VMnCrAlO6 [R3] by DFT (r2SCAN) -> highest spin moment of any atom 3.779 μ_B